compound  space group  functional  result
LaScNi4Ga2  P-6m2, No. 187  DFT (r2SCAN)  N_5d(EF) of La in states/(eV·La atom) 0.58; N_4f(EF) of La in states/(eV·La atom) 0.081; N_3d(EF) of Sc in states/(eV·Sc atom) 0.46; N_3d(EF) of Ni in states/(eV·Ni atom) 0.38; N_4s(EF) of Ga in states/(eV·Ga atom) 0.025; N_4p(EF) of Ga in states/(eV·Ga atom) 0.50
KCa2Ta3O10  P4/mmm, No. 123  DFT (r2SCAN)  mean atomic volume 14.3 Å³ per atom
C18H12Cl2MnN6  P-1  r2SCAN+rVV10  electric field gradient Vzz at Mn -4.15 ×10²¹ V/m²; asymmetry parameter of the electric field gradient at Mn 0.42; size of the Mn NMR quadrupolar coupling CQ 33.1 MHz; max. NQR freq. (Mn) 9.61 MHz
Mo5P4  I4/m, No. 87  DFT (r2SCAN)  ε″ (interband, 0.5 eV) 31; ε″ (interband, 0.75 eV) 24; ε″ (interband, 1 eV) 22; ε″ (interband, 1.25 eV) 21; ε″ (interband, 1.5 eV) 22; ε″ (interband, 2 eV) 24
ordered Ta1.5Nb1.5Ru  Immm, No. 71  DFT (r2SCAN)  ε″ (interband, 3 eV) 20; ε″ (interband, 5 eV) 15
SrLa2HfO6  R3, No. 146  DFT (r2SCAN)  per-atom electron population of the occupied O(2p) states 4.9; normalized first moment of the occupied O 2p projected density of states about the VBM -1.40 eV
AuAsAt  P-1  r2SCAN+rVV10  electron m* at 17° relative to [1−1−1] 0.19 mₑ; me* (28° from [100]) 0.77 mₑ; me* at 25° from the (010) plane normal 1.9 mₑ
Ac2PaN4  Pbam, No. 55  DFT (r2SCAN)  mean atomic volume 17.9 Å³ per atom
CrSn2F6  P-1, No. 2  r2SCAN+U+rVV10  modulus of elasticity in shear 14.2 GPa; E 35.4 GPa; ν 0.25; theoretical density 4.83 g/cc; modulus of hydrostatic compression 23.2 GPa; universal anisotropic index 1.9
Sr3CrN4  Pnma, No. 62  hybrid DFT (HSE06)  computed electronic band gap 2.68 eV
K3Dy2YTe6  C2/m  r2SCAN+rVV10  me* 0.48 mₑ
Li2BaP4  Fddd, No. 70  DFT (r2SCAN)  compression modulus 45 GPa